Computed values

Calculations on Ag<sub>2</sub>Au<sub>3</sub>Zn<sub>2</sub> intermetallic (C2/m, #12) with DFT-r2SCAN yield a mean Bader charge (Ag) of 0.07 e, a mean Bader charge (Au) of -0.40 e and a mean Bader charge (Zn) of 0.53 e.

With r2SCAN+U shifted to the HSE06 gap, we obtain for MnSn<sub>3</sub>(PO<sub>4</sub>)<sub>4</sub> (Pm, #6) a refractive index at 589 nm (at 37° from a) of 1.81, a refractive index at 589 nm (at 37° from c) of 1.83 and a refractive index at 589 nm (along b) of 1.86.